We ran r2SCAN+rVV10 on Nb- and N-doped o-Hf₀.₅Zr₀.₅O₂ (Pca2₁), Nb on 6.25% of cation sites and N on 3.12% of anion sites (zero external stress, one Hf₁₅Zr₁₅Nb₂O₆₂N₂ SQS supercell, one domain, index 1 for the long axis and 3 for the polar axis, pointing along P relative to fluorite) (remark: not checked against measurements) and found that its e33 is -1.53 C/m2, its e31 is -2.00 C/m2, its e32 is -1.87 C/m2, its e15 is -0.34 C/m2 and its e24 is 0.78 C/m2.
When a Ga atom (bonded to 4 O; 3.70 Å from the defect) at interstitial H (charge -1; as H on metal; nearest metals Ga at 1.7 Å, In at 1.9 Å, In at 3.0 Å, Ga at 3.0 Å and In at 3.2 Å) in a-In–Ga–Zn–O with cation ratio In:Ga:Zn = 2:1:2 is calculated with LAK on r2SCAN geometries (remark: such values missed their lab check; a learned potential made the glass; usually not the lowest form at this charge), the ⁷¹Ga QCC (C_Q) is 20.9 MHz.
We ran scalar-relativistic r2SCAN on an isolated pair of neutral Ca and V atoms (lowest electronic state found) and found that its highest occupied molecular orbital (HOMO) energy at r = 0.5 Å is -3.10 eV, its highest occupied molecular orbital (HOMO) energy at r = 0.6 Å is -3.44 eV, its highest occupied molecular orbital (HOMO) energy at r = 0.7 Å is -6.48 eV, its highest occupied molecular orbital (HOMO) energy at r = 0.8 Å is -5.18 eV, its highest occupied molecular orbital (HOMO) energy at r = 0.9 Å is -5.07 eV and its highest occupied molecular orbital (HOMO) energy at r = 1 Å is -3.47 eV.
When CH₃CH₂CH₃ on Ir(211) is calculated with r2SCAN+rVV10//rev-vdW-DF2 (remark: the same calculation in rev-vdW-DF2 missed its lab check), the energy of adsorption (negative = exothermic) is -0.71 eV and the formation energy w.r.t. CH₄(g) + H₂(g) is 0.80 eV.
We ran RPBE on an isolated Cu adatom on Co(0001) whose top layer contains W at a fraction of 1/4 (remark: the added element's arrangement is assumed) and found that its shortest distance to an Co atom at the most stable adsorption site is 2.42 Å, its had at the global-minimum site (zero at the clean surface's outermost atom) is 1.92 Å, its QTAIM (Bader) charge at the minimum-energy site is 0.05 e and its magnitude of the Hirshfeld atomic spin population N↑ − N↓ of the adatom at the minimum-energy site is 0.08 Bohr magnetons.
When an In atom (with a share of the trapped electrons; neighbours O at 2.10, 2.14, 2.20 and 2.43 Å; nearest metal Zn at 2.76 Å; 3.35 Å from the defect) at an O vacancy holding one H (charge -1; as H on metal; the missing O was bonded to 1 In, 1 Ga and 2 Zn; nearest metals Zn at 1.9 Å, Zn at 1.9 Å, In at 2.5 Å, Ga at 2.9 Å and In at 3.4 Å) in a-In–Ga–Zn–O with cation ratio In:Ga:Zn = 1:1:2 is calculated with DFT (r2SCAN) (remark: such values missed their lab check, which had only other elements; a learned potential made the glass; it may ionize in a larger cell; metals trap two of the electrons, and in HSE06 such forms are almost never as stable as charge +1; includes a lasting rearrangement of the glass), the indium-115 quadrupolar coupling C_Q is -261 MHz and the electric field gradient asymmetry parameter is 0.52.
We ran DD-PBE0 on HSE06 geometries on the Liᵢ–v_{Si} pair in α-quartz silica (charge -2, spin 1/2, about C1 symmetry, nucleus: Li with 4 O at 1.79 to 1.89 Å, part of the defect, 1.89 Å from the atom with the most spin) (remark: HSE06, which gave the structure, may spread the hole too far) and found that its isotropic hyperfine constant a(⁷Li) is -5.38 MHz, its anisotropic ⁷Li hyperfine constant b (A∥ = a + 2b) is 2.65 MHz, its nuclear quadrupole coupling constant of lithium-7 is -0.26 MHz and its spin density integrated over the atom's Voronoi cell is -0.006 electrons.
We ran rev-vdW-DF2 on the reaction Ru(Cp)* + H* → Ru* + CpH* on Al-terminated RuAl(100) (remark: this method missed its lab check; the path may rise further; only an estimate, as no saddle converged) and found that its transition-state energy relative to the separately adsorbed reactants is 2.52 eV.
We ran DLPNO-CCSD(T)/CBS//B3LYP-D4 plus ωB97M-V/SMD solvation on the oxidation of the Si–Si bond in the silicon cluster model SiH(SiH₃)₂-SiH₃ by ClO⁻ in aqueous solution (3 additional explicit water molecules, 1 M etchant, single-step oxidation) (remark: this method missed its lab check) and found that its Gibbs free energy of the reactant complex relative to the separated reactants at 25 °C is 43.1 kJ/mol, its Gibbs energy of the transition state relative to the separated reactants (2 Si-O bonds form, Si-Si breaks and O-Cl breaks, 25 °C) is 56.3 kJ/mol and its Gibbs free energy of the product complex relative to the separated reactants at 25 °C is -439.7 kJ/mol.
When Zr in the Mo Σ17 (530)[001] symmetric tilt GB (bcc) (one solute per 0.87 nm² of boundary area) is calculated with RPBE (remark: only its sign in r2SCAN was checked against measurements), the ΔW_sep per solute atom (Rice-Wang), as-cleaved solute site, negative for embrittlement is -0.14 eV.
We ran r2SCAN with half a core hole on an O atom (of a hydroxyl; neighbours In at 2.22 Å (which has 6 O), In at 2.26 Å (6 O), In at 2.60 Å (7 O); H at 0.975 Å; 0.97 Å from the defect) at interstitial H (charge +1; as a hydroxyl; nearest metals In at 2.6 Å, In at 2.7 Å, In at 2.8 Å, Ga at 2.9 Å and In at 3.5 Å) in amorphous In-Ga oxide (In:Ga = 3:1) (remark: such values missed their lab check; a learned potential made the glass) and found that its E_onset(with defect) − E_onset(without defect) for the same atom's O K-edge absorption is 2.03 eV and its O K-edge XAS spectral centroid relative to that of the same atom in the absence of the defect is 1.29 eV.
We ran PBEsol + dilute-defect thermodynamics on Al on Hf's site in Al3Hf in I4/mmm (D022 structure) (remark: not checked against measurements) and found that its effective formation energy at 300 °C in the stoichiometric crystal is 1.93 eV, its effective formation energy at 300 °C with 0.2 at.% excess Al is 0.00 eV and its effective formation energy at 300 °C with 0.2 at.% excess Hf is 2.99 eV.
We ran optB88-vdW//r2SCAN+rVV10 on the reaction [C2H3O2]* + HfCl4 → Cl* + [C2H3O2]HfCl3* at a full inhibitor layer of acetic acid (bound by AcOH + OH* → C2H3O2* + H2O; 3.8 per nm²) on amorphous-like RuO₂ layer on Ru(0001) with 3.8 surface OH per nm² (modelling Ru's native oxide) (A = 1.57 nm² per cell) (remark: not checked against measurements; its electronic state is in doubt; one patch of a glass that a learned potential made; other bonds change too) and found that its reaction energy from the separated reactants to the adsorbed products is -0.09 eV.
When the gas-phase ion-pair formation e⁻ + CF3CF=CHF → CHF=CF⁻ + CF3⁺ + e⁻ (parent molecule: (Z)-1,2,3,3,3-pentafluoropropene) is calculated with PBE0-D3(BJ)//ωB97X-D3(BJ) (remark: not checked against measurements), the Eth (thermochemical, 0 K) is 11.79 eV.
We ran ωB97X-D3(BJ) on gaseous YI3⁻ (doublet, anion of: yttrium triiodide) and found that its ZPVE is 0.041 eV.
We ran DFT (r2SCAN) on O₂ as a molecular interstitial in an amorphous oxide with cation composition In:Zn = 1:2 (charge -1, as a superoxide ion, with O bonded to Zn at 2.13 Å, Zn at 2.27 Å, and O bonded to Zn at 2.15 Å, In at 2.40 Å) (remark: a learned potential made the glass) and found that its O–O bond distance is 1.330 Å, its highest harmonic wavenumber of the defect with the host atoms frozen is 1140 cm⁻¹ and its mean QTAIM charge of those O atoms is -0.43 e.
When atomic O adsorbed on fluorinated monoclinic HfO2(-111), with 18.3 F per nm² (adsorbate loading of 0.76 per nm²) is calculated with r2SCAN+rVV10 (remark: the surface is metastable, as it has a lower form; a bond of the surface opens), the shortest bond length between an O atom of the adsorbate and an Hf atom of the surface is 2.23 Å and the shortest adsorbate O–surface O bond length is 1.49 Å.
When the (21-31)-twin boundary in WC-prototype TaN is calculated with DFT (PBEsol) (remark: not checked against measurements), the grain-boundary energy, γGB is 2.937 J m⁻².
When TiN (100) surface, bare before adsorption, with 16.8 × 10¹⁴ Br atoms/cm² adsorbed (surface area of 0.71 nm² per cell) is calculated with r2SCAN+rVV10 (remark: a rebuilt layer, which a real surface needn't reach; the slab may be too thin), the mean Bader charge before modification of surface Ti bonded to 1 Br of the added atoms is 1.80 e, the mean net atomic charge (Bader) after modification, surface Ti with 1 added Br neighbours is 1.93 e, the average initial length of the Ti–N back bonds left unbroken by the modification, for surface Ti atoms that bond to 1 added Br is 2.112 Å and the average backbond length to N after the modification for surface Ti bound to 1 of the added Br (intact backbonds only) is 2.054 Å.
When gaseous HfOBr2 (name: dibromooxohafnium) is calculated with ωB97M-V without VV10//ωB97X-D3(BJ) (remark: not checked against measurements), the mean static electronic polarizability ⟨α⟩ is 12.3 Å3.
When the band of the antisymmetric Ge-H stretch of GeH3 bonded to Si (4 modes per cell) at the reacting site after the step Ge2H6(g) → GeH3* + GeH3* (at the two atoms of one dimer (bare Si and bare Si)) on otherwise hydrogen-passivated Si₀.₂₅Ge₀.₇₅(001)-2×1 surface (in-plane cell area of 2.5 nm²) is calculated with r2SCAN+rVV10 (remark: not checked against measurements; this method's intensities are noisy on Si and Ge, and weak ones by twofold or more; the product may have lower forms), the infrared intensity per cell for polarization perpendicular to the surface is 26 km/mol.
When an O atom (in C5H9O2; bonded to H and C; donating an H bond to O) of reacted acetylacetone (enol) (turned into C5H9O2 (with H from the slab, on Si)) on Si₀.₅Ge₀.₅(100)-(2×1) slab whose dimer atoms each carry one H (coverage = 0.82/nm2) is calculated with HSE06 ΔSCF on r2SCAN+rVV10 geometries (remark: one random arrangement of the alloy; other products may be lower), the O 1s core-level binding energy (CLBE, from the surface's pre-adsorption vacuum level, aligned to one measured peak) is 537.32 eV.
When Ru self-diffusion along the Σ13 (31-40)[0001] symmetric tilt grain boundary in hcp Ru is calculated with DFT (r2SCAN) (remark: this method missed its lab check), the energy barrier for ruthenium-vacancy migration parallel to [0001] is 1.08 eV, the energy barrier for ruthenium-vacancy migration parallel to [5-720] is 1.25 eV and the migration energy of the Ru self-interstitial atom (SIA) in the [0001] direction is 0.59 eV.
We ran HSE06 on r2SCAN geometries on an In atom (bonded to 6 O; 3.46 Å from the defect) at an O vacancy holding one H (charge -1; as H on metal; the missing O was bonded to 3 In and 1 Ga; nearest metals Ga at 1.7 Å, In at 2.4 Å, In at 2.6 Å, In at 2.9 Å and In at 3.4 Å) in amorphous In-Ga-Zn oxide (In:Ga:Zn = 3:1:1) (remark: such values missed their lab check, which had only other elements; a learned potential made the glass; it may ionize in a larger cell; metals trap two of the electrons, and in HSE06 such forms are almost never as stable as charge +1; includes a lasting rearrangement of the glass) and found that its indium-115 quadrupolar coupling C_Q is 199 MHz.